Calculated properties

When C₁₄H₁₄F₂N₂OZn (P-1, #2) is calculated with HSE06+D3, the density is 1.692 g/cm³, the mean distance to the nearest neighbour is 1.207 Å, the lattice constant a is 7.555 Å, the lattice constant b is 8.741 Å, the lattice constant c is 9.960 Å and the mean distance from the F site to its first shell of neighbours is 1.872 Å.